Computed values

According to HSE06 ΔSCF on r2SCAN+rVV10 geometries, a C atom (in C5H7O2; bonded to H and 2 C) of reacted acetylacetone (enol) (split into C5H7O2 (on Hf) and H (on O)) on bare monoclinic-phase HfO2 (-111) substrate (surface coverage 0.76 nm⁻²) (remark: its lab check passed, but had no case like this; other products may be lower) has a C 1s BE (vs. E_vac of the adsorbate-free surface, one-point calibration to experiment) of 289.56 eV.
At the RPBE ΔSCF on r2SCAN+rVV10 geometries level, a C atom (in C8H10O2Ru; bonded to O and Ru, and to 3 W of the surface; C-O 1.38 Å, C-Ru 2.10 Å, C-surface W 2.05 to 2.33 Å) of reacted tricarbonyl(2,3-dimethylbutadiene)ruthenium (split into C8H10O2Ru (on W) and CO (on W)) on bare W(110) (coverage 0.88 per nm²) (remark: its lab check passed, but had no case like this; other products may be lower) shows a C 1s core-level binding energy relative to E_F (calibrated against one experimental peak) of 284.45 eV.
At the HSE06 ΔSCF on r2SCAN+rVV10 geometries level, a C atom (in C6H18HfN3; bonded to 3 H and N; C-N 1.48 Å; one of 5 alike) of the adsorbed product of the step Hf(NMe2)4 → Hf(NMe2)3* + NMe2* on pristine AlN (10-10) facet (surface coverage 1.08 nm⁻²) (remark: its lab check passed, but had no case like this; the product may have lower forms) shows a C 1s BE (vs. E_vac of the adsorbate-free surface, one-point calibration to experiment) of 290.85 eV.
According to PBEsol ΔSCF on r2SCAN+rVV10 geometries, a C atom (in C4H10Ga; bonded to 3 H and C; one of 2 alike) of the adsorbed product of the step O-H* + GaEt3 → O-GaEt2* + C2H6 on SiO2(101) (α-cristobalite, single SiOH: 4.9 nm⁻²) (surface coverage 0.61 nm⁻²) (remark: its lab check passed, but had no case like this; the product may have lower forms) has a C 1s BE (vs. E_vac of the adsorbate-free surface, one-point calibration to experiment) of 289.84 eV.
According to HSE06 ΔSCF on r2SCAN+rVV10 geometries, a C atom (bonded to H and 3 C) of gaseous pentamethylcyclopentadiene (C5Me5H) (in the isolated-molecule limit) has a C 1s ionization potential (IP, relative to vacuum, aligned to one experimental line) of 290.26 eV and a XPS chemical shift of C 1s vs. C bonded to 4 H in CH4(g) of -0.58 eV.
According to PBEsol ΔSCF on r2SCAN+rVV10 geometries, a C atom (bonded to 2 C and N) of intact adsorbed aniline on bare monoclinic ZrO2(-111) (coverage 0.75 per nm²) (remark: its lab check passed, but had no case like this) has a C 1s BE (vs. E_vac of the adsorbate-free surface, one-point calibration to experiment) of 291.25 eV.
At the HSE06 ΔSCF on r2SCAN+rVV10 geometries level, a C atom (bonded to H, 2 C and Mg; one of 10 alike) of gaseous bis(cyclopentadienyl)magnesium (MgCp2) (in the isolated-molecule limit) (remark: its lab check passed, but lacked some of these elements) shows a C 1s ionization potential (IP, relative to vacuum, aligned to one experimental line) of 290.01 eV and a XPS chemical shift of C 1s vs. C bonded to 4 H in CH4(g) of -0.83 eV.
According to r2SCAN ΔSCF on r2SCAN+rVV10 geometries, a C atom (in C4FeO4; bonded to O and Fe; one of 2 alike) of reacted Fe(CO)5 (split into C4FeO4 (on Cu) and CO (on Cu)) on bare Cu(111) (coverage 1.14 per nm²) (remark: its lab check passed, but had no case like this; other products may be lower) has a C 1s core-level binding energy relative to E_F (calibrated against one experimental peak) of 286.04 eV.
At the RPBE ΔSCF on r2SCAN+rVV10 geometries level, a C atom (bonded to H and 2 C, and to Ir of the surface; one of 2 alike) of intact adsorbed pyrrole on pristine iridium (111) substrate (surface coverage 0.98 nm⁻²) (remark: its lab check passed, but had no case like this) shows a C 1s core-level binding energy relative to E_F (calibrated against one experimental peak) of 284.57 eV.
According to PBEsol ΔSCF on r2SCAN+rVV10 geometries, a C atom (in C7H20NSi, which has no bond to the surface; bonded to 2 H, C and N; one of 2 alike) of reacted SiMe3(NEt2) (turned into C7H20NSi (with H from the slab, with no bond to the surface)) on ruthenium (0001) bearing a complete H adlayer in the fcc positions (surface coverage 0.99 nm⁻²) (remark: its lab check passed, but had no case like this; other products may be lower; the hole is probably overscreened in this small cell) has a C 1s core-level binding energy relative to E_F (calibrated against one experimental peak) of 286.79 eV.
According to PBEsol ΔSCF on r2SCAN+rVV10 geometries, a C atom (bonded to 3 H and N, and to Rh of the surface) of intact adsorbed Ta(NMe2)5 on pristine rhodium (111) substrate (surface coverage 1.01 nm⁻²) (remark: its lab check passed, but had no case like this; at best metastable, as a reacted form is lower) has a C 1s core-level binding energy relative to E_F (calibrated against one experimental peak) of 285.15 eV.
According to r2SCAN ΔSCF on r2SCAN+rVV10 geometries, a C atom (in CH5AlN; bonded to 3 H and Al) of the adsorbed product of the step N-AlMe2* + NH3 → N-AlMe(NH2)* + CH4 (earlier: AlMe3 monomer binds at N-H and loses Me as CH4) on NH2/NH-terminated β-Si3N4(0001) with 6.0 NH2 nm⁻² and 6.0 NH nm⁻² (surface coverage 0.67 nm⁻²) (remark: its lab check passed, but had no case like this; the product may have lower forms) has a C 1s BE (vs. E_vac of the adsorbate-free surface, one-point calibration to experiment) of 287.39 eV.
At the PBEsol ΔSCF on r2SCAN+rVV10 geometries level, a C atom (in C4H9S; bonded to 2 H and 2 C; one of 2 alike) of reacted BuSH (split into C4H9S (on Ru) and H (on Ru)) on bare RuAl(110) (coverage 1.00 per nm²) (remark: its lab check passed, but had no case like this; other products may be lower) shows a C 1s core-level binding energy relative to E_F (calibrated against one experimental peak) of 284.71 eV.
At the RPBE ΔSCF on r2SCAN+rVV10 geometries level, a C atom (bonded to H, 2 C and W; one of 10 alike) of gaseous bis(cyclopentadienyl)dihydridotungsten (WCp2H2) (in the isolated-molecule limit) (remark: its lab check passed, but lacked some of these elements) shows a C 1s ionization potential (IP, relative to vacuum, aligned to one experimental line) of 290.10 eV and a XPS chemical shift of C 1s vs. C bonded to 4 H in CH4(g) of -0.74 eV.
According to r2SCAN ΔSCF on r2SCAN+rVV10 geometries, a C atom (bonded to 3 H and N; one of 8 alike) of intact adsorbed Sn(NMe2)4 on O(2×1)/Mo(110) with threefold-hollow adsorption at θ_O = 0.5 (surface coverage 0.89 nm⁻²) (remark: its lab check passed, but had no case like this; the hole is probably overscreened in this small cell; a charge-transfer final state, so the main line may lie higher) has a C 1s core-level binding energy relative to E_F (calibrated against one experimental peak) of 285.81 eV.
At the PBEsol ΔSCF on r2SCAN+rVV10 geometries level, a C atom (in CH3In; bonded to 3 H and In) of reacted InMe3 (split into CH3In (on Co) and 2 × CH3 (on Co)) on pristine cobalt (0001) substrate (surface coverage 1.19 nm⁻²) (remark: its lab check passed, but had no case like this; other products may be lower; the hole is probably overscreened in this small cell; a charge-transfer final state, so the main line may lie higher) shows a C 1s core-level binding energy relative to E_F (calibrated against one experimental peak) of 284.01 eV.
At the r2SCAN ΔSCF on r2SCAN+rVV10 geometries level, a C atom (bonded to H, N and 2 C; C-N 1.45 Å, C-C 1.52 to 1.53 Å) of gaseous N,N'-diisopropylformamidine (HiPr-fmd) (in the isolated-molecule limit) shows a C 1s ionization potential (IP, relative to vacuum, aligned to one experimental line) of 290.91 eV, a XPS chemical shift of C 1s vs. C bonded to 4 H in CH4(g) of 0.07 eV, a C 1s CLS in the initial-state approximation, relative to C bonded to 4 H in an isolated CH4 molecule of 1.14 eV and a final-state component ΔE_final of the C 1s shift from C bonded to 4 H in CH4 gas of -1.07 eV.
At the PBEsol ΔSCF on r2SCAN+rVV10 geometries level, a C atom (bonded to 3 H and Si; one of 3 alike) of intact adsorbed SiMe3(NMe2) on pristine TiN (100) facet (surface coverage 0.86 nm⁻²) (remark: its lab check passed, but had no case like this; the hole is probably overscreened in this small cell) shows a C 1s core-level binding energy relative to E_F (calibrated against one experimental peak) of 285.56 eV.
According to PBEsol ΔSCF on r2SCAN+rVV10 geometries, a C atom (in C3H9Al, which has no bond to the surface; bonded to 3 H and Al; one of 3 alike) of the adsorbed product of the step O-SiMe3* + Al2Me6 → O-Al2Me5* + SiMe4 (earlier: SiMe3(NMe2) binds at O-H and loses NMe2 as HNMe2) on hydroxylated α-Al2O3(0001) surface with 15.3 bridging OH groups per nm² (surface coverage 0.73 nm⁻²) (remark: its lab check passed, but had no case like this; the product may have lower forms) has a C 1s BE (vs. E_vac of the adsorbate-free surface, one-point calibration to experiment) of 287.63 eV.
According to HSE06 ΔSCF on r2SCAN+rVV10 geometries, a C atom (bonded to H, O and 2 C) of gaseous isopropoxodimethylgallium (GaMe2(OiPr)) (in the isolated-molecule limit) (remark: its lab check passed, but lacked some of these elements) has a C 1s ionization potential (IP, relative to vacuum, aligned to one experimental line) of 291.66 eV and a XPS chemical shift of C 1s vs. C bonded to 4 H in CH4(g) of 0.82 eV.
At the RPBE ΔSCF on r2SCAN+rVV10 geometries level, a C atom (bonded to F, and to 2 Si and Ni of the surface) of intact adsorbed CF on clean NiSi(010) (Pnma setting, b the shortest axis) (surface coverage 0.89 nm⁻²) (remark: its lab check passed, but had no case like this; the thin slab distorts; the surface is metastable, as it has a lower form; a bond of the surface opens) shows a C 1s core-level binding energy relative to E_F (calibrated against one experimental peak) of 284.30 eV.
At the PBEsol ΔSCF on r2SCAN+rVV10 geometries level, a C atom (in C5H3F6O2; bonded to H, O and 2 C) of reacted hexafluoroacetylacetone (enol) (turned into C5H3F6O2 (with H from the slab, on Si)) on Si0.5Ge0.5(100)-(2×1), with one H on each dimer atom (coverage 0.82 per nm²) (remark: its lab check passed, but had no case like this; one random arrangement of the alloy; other products may be lower) shows a C 1s BE (vs. E_vac of the adsorbate-free surface, one-point calibration to experiment) of 291.87 eV.
At the PBEsol ΔSCF on r2SCAN+rVV10 geometries level, a C atom (in C4H10Ga; bonded to 2 H, C and Ga; one of 2 alike) of the adsorbed product of the step O-H* + GaEt3 → O-GaEt2* + C2H6 on ZnO(0001) (wurtzite, hydroxylated, 5.6 bridging OH/nm²) (surface coverage 0.92 nm⁻²) (remark: its lab check passed, but had no case like this; the slab has an unscreened polarization field; the slab's own field lowers the top's lines by roughly 0.2 eV against the substrate's; the product may have lower forms) shows a C 1s BE (vs. E_vac of the adsorbate-free surface, one-point calibration to experiment) of 287.16 eV.
According to RPBE ΔSCF on r2SCAN+rVV10 geometries, a C atom (in CO; bonded to O, and to Co of the surface) of reacted Co(CO)3(NO) (split into C2CoNO3 (on Co and Si) and CO (on Co)) on bare CoSi2(111), ending in a Si-Co-Si trilayer (coverage 0.91 per nm²) (remark: its lab check passed, but had no case like this; other products may be lower) has a C 1s core-level binding energy relative to E_F (calibrated against one experimental peak) of 285.83 eV.
According to PBEsol ΔSCF on r2SCAN+rVV10 geometries, a C atom (bonded to 2 H and 2 C) of gaseous cyclopentadiene (CpH) (in the isolated-molecule limit) has a C 1s ionization potential (IP, relative to vacuum, aligned to one experimental line) of 291.01 eV and a XPS chemical shift of C 1s vs. C bonded to 4 H in CH4(g) of 0.18 eV.
At the RPBE ΔSCF on r2SCAN+rVV10 geometries level, a C atom (bonded to 2 H, N and C; one of 4 alike) of intact adsorbed SiH2(NEt2)2 on bare (001) surface of C54-TiSi2 (surface coverage 0.64 nm⁻²) (remark: its lab check passed, but had no case like this; the thin slab distorts; the surface is metastable, as it has a lower form; partly dissociated, with a bond stretched by over 18%) shows a C 1s core-level binding energy relative to E_F (calibrated against one experimental peak) of 285.56 eV.
At the PBEsol ΔSCF on r2SCAN+rVV10 geometries level, a C atom (in C9H17N2Zr; bonded to H, 2 C and Zr; one of 5 alike) of reacted ZrCp(NMe2)3 (split into C9H17N2Zr (on O and Zn) and C2H6N (on Ga)) on clean amorphous InGaZnO4 surface (surface coverage 0.86 nm⁻²) (remark: its lab check passed, but had no case like this; one small patch, and a learned potential made the glass; other products may be lower) shows a C 1s BE (vs. E_vac of the adsorbate-free surface, one-point calibration to experiment) of 291.19 eV.